Computed values

crystal & system & method & remark & thermodynamic charge-state transition energy (0/-1) measured from the valence band top of 4H-SiC [eV] & thermodynamic charge-state transition energy (-1/-2) measured from the valence band top of 4H-SiC [eV] \\
\hline
C on Si's site near the interface of nitrided SiO2 on the polar faces of 4H-SiC & 0.7 Å from interface 1 into the 4H-SiC, Si-face (0001) 4H-SiC in contact with nitrided SiO$_2$ & HISS & one site in one model; a metastable level in HSE06; the same calculation in HSE06 missed its lab check & 3.52 & 3.63 \\